Q: What does HSE06@PBE give for MgI2O6 [P3] (+1.6% biaxial strain in the (0001) plane)?
A: The theoretical E<sub>gap</sub> is 4.6 eV.

Q: What does PBE give for Y6V4Rh13 [Im-3m]?
A: The magnetic moment per atom is 0.2 μ_B/atom.